First-principles data

At the B2GP-PLYP-D3(BJ)//ωB97X-D3(BJ) level, the gas-phase dissociative ionization e⁻ + AlEt2Cl → AlEtCl + C2H5⁺ + 2 e⁻ (remark: not checked against measurements) shows a thermodynamic threshold energy at 0 K of 11.28 eV.
At the PBE0-D3(BJ)//ωB97X-D3(BJ) level, the gas-phase dissociative ionization e⁻ + CHFBr2 → CHBr2⁺ + F + 2 e⁻ shows a thermodynamic threshold energy at 0 K of 12.59 eV.
At the B2GP-PLYP-D3(BJ)//ωB97X-D3(BJ) level, the gas-phase dissociative electron attachment e⁻ + NHEt → C2H5 + NH⁻ (parent molecule: ethylaminyl radical) (remark: not checked against measurements) shows a thermodynamic threshold energy at 0 K of 3.01 eV.
At the ωB97M-V//ωB97X-D3(BJ) level, the gas-phase ion-pair formation e⁻ + SiHFBr → SiFBr⁺ + H⁻ + e⁻ (remark: not checked against measurements) shows a thermodynamic threshold energy at 0 K of 10.85 eV.
According to PBE0-D3(BJ)//ωB97X-D3(BJ), the gas-phase dissociative ionization e⁻ + Ta(OMe)3 → Ta(OMe)2⁺ + OCH3 + 2 e⁻ (remark: not checked against measurements; a ground state's spin is unsure) has a thermodynamic threshold energy at 0 K of 11.09 eV.
At the ωB97M-V//ωB97X-D3(BJ) level, the gas-phase dissociative electron attachment e⁻ + Hdmap → CH3CH(CH2)OH⁻ + NMe2 (parent molecule: 1-dimethylamino-2-propanol) (remark: not checked against measurements) shows a thermodynamic threshold energy at 0 K of 2.79 eV.
According to r²SCAN-D4//ωB97X-D3(BJ), the gas-phase ion-pair formation e⁻ + HCO → CH⁺ + O⁻ + e⁻ (remark: not checked against measurements) has a thermodynamic threshold energy at 0 K of 17.98 eV.
At the ωB97M-V//ωB97X-D3(BJ) level, the process e⁻ + C<sub>2</sub>F<sub>5</sub>COF → CF<sub>2</sub>CFO⁻ + CF<sub>3</sub> (DEA, gas phase) (parent molecule: pentafluoropropionyl fluoride) (remark: not checked against measurements) shows a thermodynamic threshold energy at 0 K of 1.58 eV.
According to PBE0-D3(BJ)//ωB97X-D3(BJ), the gas-phase electron-impact dissociative ionization e + TiF<sub>4</sub>(OH<sub>2</sub>) → TiF<sub>4</sub>⁺ + H<sub>2</sub>O + 2e (remark: not checked against measurements) has a thermodynamic threshold energy at 0 K of 14.74 eV.
At the r²SCAN-D4//ωB97X-D3(BJ) level, the gas-phase ion-pair formation e⁻ + AlMe2(O2CH) → AlMe2⁺ + O2CH⁻ + e⁻ (remark: not checked against measurements) shows a thermodynamic threshold energy at 0 K of 8.72 eV.
At the CCSD(T)//ωB97X-D3(BJ) level, the gas-phase reaction e + GeH<sub>3</sub>F → GeH<sub>2</sub>F + H⁺ + 2e (remark: not checked against measurements) shows a thermodynamic threshold energy at 0 K of 17.23 eV.
According to CCSD(T)//ωB97X-D3(BJ), the reaction Si(O)H(OH)(g) + e⁻ → Si(O)H(g) + OH⁺(g) + 2e⁻ (remark: not checked against measurements) has a thermodynamic threshold energy at 0 K of 18.36 eV.
At the PBE0-D3(BJ)//ωB97X-D3(BJ) level, the gas-phase dissociative ionization e⁻ + TaClBr → TaBr + Cl⁺ + 2 e⁻ (remark: not checked against measurements; includes a large, rough spin-orbit shift; a ground state's spin is unsure) shows a thermodynamic threshold energy at 0 K of 18.28 eV.
At the B2GP-PLYP-D3(BJ)//ωB97X-D3(BJ) level, the gas-phase ion-pair formation e⁻ + Fe(CO)4(SMe2) → Fe(CO)3(SMe2)⁻ + CO⁺ + e⁻ (remark: not checked against measurements; the double hybrid and the other functionals disagree; spin-contaminated) shows a thermodynamic threshold energy at 0 K of 16.29 eV.
At the ωB97M-V//ωB97X-D3(BJ) level, the gas-phase dissociative ionization e⁻ + Ru(allyl)(CO)2 → Ru(allyl)(CO) + CO⁺ + 2 e⁻ (remark: not checked against measurements) shows a thermodynamic threshold energy at 0 K of 16.12 eV.
At the CCSD(T)//ωB97X-D3(BJ) level, the gas-phase dissociative electron attachment e⁻ + TeH(vinyl) → Te(vinyl) + H⁻ (remark: not checked against measurements) shows a thermodynamic threshold energy at 0 K of 1.94 eV.
At the r²SCAN-D4//ωB97X-D3(BJ) level, the gas-phase dissociative ionization e⁻ + GaMe2(dmp) → GaMe2 + dmp⁺ (rearranged) + 2 e⁻ (dmp: 3-dimethylaminopropyl) (remark: not checked against measurements) shows a thermodynamic threshold energy at 0 K of 8.70 eV.
According to r²SCAN-D4//ωB97X-D3(BJ), the gas-phase dissociative ionization e⁻ + THF → C4H7O (SMILES [CH]1CCCO1) + H⁺ + 2 e⁻ (parent molecule: tetrahydrofuran) has a thermodynamic threshold energy at 0 K of 17.31 eV.
According to ωB97M-V//ωB97X-D3(BJ), the gas-phase dissociative electron attachment e⁻ + TiOBr → TiBr⁻ + O (remark: not checked against measurements) has a thermodynamic threshold energy at 0 K of 5.68 eV.
At the B2GP-PLYP-D3(BJ)//ωB97X-D3(BJ) level, the gas-phase ion-pair formation e⁻ + Ir(CO)(CNMe) → Ir(CNMe)⁻ + CO⁺ + e⁻ (CNMe: methyl isocyanide) (remark: not checked against measurements; includes a large, rough spin-orbit shift) shows a thermodynamic threshold energy at 0 K of 15.27 eV.
At the ωB97M-V//ωB97X-D3(BJ) level, the gas-phase dissociative electron attachment e⁻ + Al(GeH3)Cl2 → AlCl2⁻ + GeH3 (remark: not checked against measurements) shows a thermodynamic threshold energy at 0 K of 0.54 eV.
According to B2GP-PLYP-D3(BJ)//ωB97X-D3(BJ), the gas-phase dissociative electron attachment e⁻ + RhMeF2 → RhF2⁻ + CH3 (remark: not checked against measurements) has a thermodynamic threshold energy at 0 K of -0.84 eV.
According to r²SCAN-D4//ωB97X-D3(BJ), the Cl⁻ + CCl<sub>2</sub>CH⁺ (rearranged) ion-pair channel of gas-phase C<sub>2</sub>HCl<sub>3</sub> under electron impact (parent molecule: trichloroethylene) (remark: not checked against measurements) has a thermodynamic threshold energy at 0 K of 8.83 eV.
According to r²SCAN-D4//ωB97X-D3(BJ), the gas-phase dissociative ionization e⁻ + MoO2Cl(OiPr) → MoO2Cl + OiPr⁺ (rearranged) + 2 e⁻ (remark: not checked against measurements) has a thermodynamic threshold energy at 0 K of 10.01 eV.